Q: What does HSE06@PBE give for Li2HCl (R-3m) (+3% biaxial (0001) strain at constant perpendicular cell length)?
A: The calculated smallest direct gap is 4.984 eV.

Task: estimate the GGA-PBEsol result for Al5BN5P (Cm) (fixed Ga5BN5P cell).
Answer: calculated smallest direct gap 0.385 eV

Q: What does HSE06+D3 give for ordered Al0.5Ga0.5Te (Cm) ((001)-plane biaxial strain: +3%)?
A: The calculated smallest direct gap is 1.120 eV, the hole mass (harmonic mean over directions) is 0.313 m_e, the energy relative to the unstrained cell is 13.68 meV/atom and the mean in-plane stress, positive in tension is 2.313 GPa.

Task: estimate the HSE06 result for Cd5Hg3S8 (P3m1) (+1.6% biaxial strain in the (11-20) plane, other dimensions held).
Answer: calculated smallest direct gap 1.141 eV

Q: What does HSE06+D3(BJ) give for C4H10Se (P21) (at 1 GPa)?
A: The calculated smallest direct gap is 4.633 eV and the hole mass (harmonic mean over directions) is 3.235 m_e.

Task: estimate the HSE06@PBE result for K2PtF6 (P-3m1).
Answer: calculated smallest direct gap 4.762 eV

Task: estimate the r²SCAN result for HgBe4SSe4 (R3m).
Answer: calculated smallest direct gap 0.990 eV

Task: estimate the r2SCANh result for Mg2GeO4 (I-42d).
Answer: calculated smallest direct gap 4.901 eV
As measured, Mg2GeO4 (spinel, Fd-3m) has an optical gap of 5.1 eV (film, spectroscopic ellipsometry).